Q: What does r2SCAN with semicore states give for a Zn atom (bonded to 4 O at 1.94 to 2.05 Å) (the lower in coupling of 2 such) in amorphous ternary oxide containing indium and zinc in a mole ratio of 1 to 5 (pristine structure from quench run 3) (remark: such values missed their lab check; a learned potential made the glass)?
A: The electric quadrupole interaction constant C_Q(⁶⁷Zn) is -16.4 MHz.

Q: What does DFT-r2SCAN give for a Zn atom (bonded to 4 O; 3.74 Å from the defect) at an O vacancy (charge +2; the missing O was bonded to 4 Zn; nearest metals Zn at 2.1 Å, Zn at 2.4 Å, Zn at 2.5 Å, Zn at 2.5 Å and Zn at 3.0 Å) in amorphous ternary oxide containing gallium and zinc in a mole ratio of 1 to 5 (remark: such values missed their lab check; a learned potential made the glass)?
A: The electric quadrupole interaction constant C_Q(⁶⁷Zn) is 33.1 MHz and the EFG tensor asymmetry is 0.48.

Task: estimate the LAK on r2SCAN geometries result for a Zn atom (bonded to 4 O; 3.93 Å from the defect) at an O vacancy (charge 0; the missing O was bonded to 4 Zn; nearest metals Zn at 1.6 Å, Zn at 1.8 Å, Zn at 1.9 Å, Zn at 2.6 Å and Ga at 3.5 Å) in amorphous In-Ga-Zn-O (In:Ga:Zn = 1:3:6) (remark: such values missed their lab check; a learned potential made the glass).
Answer: electric quadrupole interaction constant C_Q(⁶⁷Zn) 29.3 MHz

Task: estimate the r2SCAN with semicore states result for a Zn atom (bonded to 4 O at 1.88 to 2.10 Å) (the lower in coupling of 2 such) in amorphous ternary oxide containing gallium and zinc in a mole ratio of 1 to 2 (pristine structure from quench run 7) (remark: such values missed their lab check; a learned potential made the glass).
Answer: electric quadrupole interaction constant C_Q(⁶⁷Zn) 21.6 MHz

Q: What does LAK on r2SCAN geometries give for a Zn atom (bonded to 4 O; 3.33 Å from the defect) at an O vacancy (charge 0; the missing O was bonded to 1 Ga and 2 Zn; nearest metals Ga at 1.5 Å, Zn at 1.8 Å, Zn at 2.1 Å, Ga at 2.8 Å and Ga at 3.3 Å) in amorphous ternary oxide containing gallium and zinc in a mole ratio of 1 to 1 (remark: such values missed their lab check; a learned potential made the glass)?
A: The electric quadrupole interaction constant C_Q(⁶⁷Zn) is 21.5 MHz.

Q: What does DFT-r2SCAN give for a Zn atom (neighbours O at 1.88, 1.99 and 2.00 Å; H at 1.68 Å; nearest metal Zn at 2.80 Å; 1.68 Å from the defect) at an O vacancy with two H 4.3 Å away (charge 0; as two H on metals; the missing O was bonded to 4 In; the metals nearest to the vacant site are In at 2.2 Å, In at 2.7 Å, In at 2.7 Å, In at 2.9 Å and Zn at 3.0 Å) in amorphous ternary oxide containing indium and zinc in a mole ratio of 1 to 2 (remark: such values missed their lab check; a learned potential made the glass; includes a lasting rearrangement of the glass)?
A: The electric quadrupole interaction constant C_Q(⁶⁷Zn) is -11.0 MHz and the EFG tensor asymmetry is 0.84.